Simulation summary

According to rev-vdW-DF2, PEt3 adsorbed on bare Cu(111) (coverage 0.67 per nm², intact) (remark: the same calculation in r2SCAN+rVV10 missed its lab check) has an adsorbate binding energy E$_{b}$ (more negative = stronger binding) of -1.65 eV. At the r2SCAN meta-GGA level, SnO$_{2}$ (space group P42/mnm) with 2.08% of the Sn atoms replaced by Zr (5.7×10²⁰ cm⁻³) (periodic array of neutral dopants, at the undoped r2SCAN lattice, no spin-orbit coupling) (remark: not checked against measurements) shows a center of the conduction-band Zr d level relative to the valence band edge of 4.45 eV, a bottom of the Zr d level in the conduction band, measured from the valence band maximum of 4.29 eV, an upper limit of the conduction-band Zr d level above the valence band maximum (VBM) of 4.58 eV, an electron filling of the zirconium d level resonant with the conduction band of 0.0 % and a degree of localisation on Zr of the Zr d level in the conduction band of 47 %. According to r²SCAN+rVV10, anatase TiO2 with 1 Ca for Ti and 1 O vacancy in 12 formula units (lowest arrangement found, stress-free) (remark: this method missed its lab check; the rutile cell is partly reconstructed; the rutile cell can't hold a distortion that may lower it; these methods wrongly put other TiO2 phases below rutile) has a ΔE vs. rutile of -51.8 meV per formula unit. At the ωB97M-V without VV10//ωB97X-D3(BJ) level, gaseous AlCl2(OSiMe3) (name: dichloro(trimethylsiloxo)aluminium) (remark: not checked against measurements) shows an isotropic static electronic polarizability of 16.8 Å3. According to one-shot HSE06 on r²SCAN+rVV10 orbitals and geometries, a t-Hf$_{0.5}$Zr$_{0.5}$O$_{2}$ (100) slab in vacuum (P42/nmc, 8 cation layers) (indexed on a 3.6 × 3.6 × 5.2 Å cell, Hf and Zr in alternate planes, 2×1 cell, bare) (remark: not checked against measurements; it may have no barrier to the lower form; only metastable; the k-mesh can miss a band edge) has an ionisation potential referenced to the higher of the two faces' vacuum levels of 7.86 eV, an ionization energy (IE) on the side with the lower vacuum energy of 6.36 eV, an E$_{vac}$ − E$_{CBM}$ at the surface with the higher vacuum level of 3.64 eV, a depth of the conduction band minimum below the lower of the two surface vacuum levels of 2.14 eV and a theoretical energy gap (counting any surface states) of 4.22 eV. At the transition-state theory on r²SCAN+rVV10 level, the reaction Si-O + H2O → Si-OH + H-O of one molecule with one Si-O bond in amorphous SiOCN with 11% H (modelled as Si40O40N18C10H14) (at one 1.68 Å bond picked for a low transition state, with the attacked Si bonded to 2 O and 2 C, and the leaving O to 2 Si at an angle of 133° to the bond) (remark: not checked against measurements; the glass is a bond-switching model; may be several orders of magnitude too high; the attacked bond doesn't fully break; no tunnelling or back reaction) shows a base-10 logarithm of the unimolecular rate constant in s⁻¹ for reaction of the pre-reactive complex at 25 °C of 3.1 and a decadic logarithm of the rate in s⁻¹, normalised per bond, with the dissolved molecules in equilibrium with 1 bar of gas at 25 °C of -1.2. At the r²SCAN-D4//ωB97X-D3(BJ) level, the C$_{2}$F$_{3}$⁺ + Cl + 2e⁻ channel in electron ionization of gaseous C$_{2}$F$_{3}$Cl (parent molecule: chlorotrifluoroethylene) (remark: a ground state's spin is unsure) shows a thermochemical threshold at 0 K of 13.76 eV. At the HSE06-D3(BJ)//r²SCAN+rVV10 level, the reaction Al* + 3 F* + 2 CH3OH(g) → Al vacancy + AlF(OCH3)2(g) + 2 HF(g) at a top Al atom (originally bonded to 4 F and 2 O) on amorphous AlOF (in a rebuilt form of the surface, 1.39 nm² cell) (remark: r2SCAN+rVV10 missed its lab check on which materials etch; one site of one small amorphous model) shows an overall reaction energy per atom removed of 6.22 eV. At the HSE06 hybrid DFT level, a V$_\text{Ti}$-V$_\text{O}$ pair in rutile TiO$_{2}$ [P4$_{2}$/mnm, #136] (charge -1, spin 1/2, about C1 symmetry, nucleus: O with 2 Ti at 1.98 to 2.01 Å, with the most spin) (remark: this charge is never the stable one) shows an oxygen-17 hyperfine interaction tensor eigenvalue closest to zero of 81.3 MHz, a ¹⁷O A-tensor eigenvalue of intermediate magnitude of 83.0 MHz, a principal component of A(¹⁷O) with the largest absolute value of -299 MHz and a core-polarization contribution to the ¹⁷O isotropic hyperfine coupling constant of 111 MHz. At the ωB97M(2)//PBE0-D3(BJ) level, the gas-phase reaction GeMe3(O2CH) → GeHMe3 + CO2 (remark: not checked against measurements) shows a ΔH^‡(298 K), single step of 203.9 kJ/mol. According to r²SCAN ΔSCF on r²SCAN+rVV10 geometries, an N atom (bonded to 2 C and Al) of intact adsorbed Al(NMe2)3 on clean RuAl(110) slab (coverage 1.00 per nm²) (remark: its lab check passed, but had no case like this) has a N 1s core-electron binding energy (CEBE) from E$_{F}$ on a scale anchored to one measured line of 398.02 eV. At the HSE06 on r²SCAN geometries level, an O atom (bonded to 3 Ga; 2.54 Å from the defect) at an O vacancy (charge +2; the missing O was bonded to 4 Ga; nearest metals Ga at 2.2 Å, Ga at 2.2 Å, Ga at 2.5 Å, Ga at 2.7 Å and Ga at 3.5 Å) in amorphous In-Ga mixed oxide with a molar In-to-Ga ratio of 1:5 (remark: such values missed their lab check; a learned potential made the glass) shows a ¹⁷O NMR quadrupolar coupling parameter C_Q of 5.96 MHz. According to optB88-vdW//rev-vdW-DF2, Ir(CH$_{2}$CHCHCH$_{2}$)* on Ir(211) (remark: the same calculation in rev-vdW-DF2 missed its lab check) has a formation energy (reference species: Ir(s), CH$_{4}$(g), H$_{2}$(g)) of 1.99 eV. According to harmonic transition-state theory on rev-vdW-DF2, the decomposition HCHO* → CH$_{2}$* + O* over Al-terminated γ-TiAl(110) (remark: this method missed its lab check on barriers; a structure isn't fully relaxed) has a log10 of the rate constant of the forward reaction in s⁻¹ at 200 °C of 7.2, a log10 of the rate constant of the forward reaction in s⁻¹ at 300 °C of 8.4, a log10 of the rate constant of the forward reaction in s⁻¹ at 400 °C of 9.2, a log10 of the reverse rate constant in s⁻¹ at 300 °C, per site at unit coverages of -8.1 and a log10 of the reactive sticking coefficient at 300 °C of 0.0. According to RPBE, F solutes at the symmetric Σ7 (21-30)[0001] tilt boundary in hcp Ru (1.64 solute atoms per nm²) (remark: the same calculation in r2SCAN missed its lab check) has an E$_{seg}$ at the most stable site (reference: most stable site in bulk Ru, negative = bound) of -2.01 eV. According to r²SCAN with a full core hole, an O atom (neighbours Ga at 1.83 Å (which has 4 O), Ga at 1.89 Å (4 O), Zn at 2.01 Å (4 O)) in amorphous In-Ga-Zn oxide (In:Ga:Zn = 1:3:2) (defect-free, quenched sample 4, 1 eV broadening, energy scale calibrated to ZnO's measured peak) (remark: not checked against measurements; a learned potential made the glass) has an O K-edge absorption cross section at the 1st of 2 peaks of 1.03 Mb and a σ$_{abs}$ at O K-edge peak 2 of 2 of 1.10 Mb.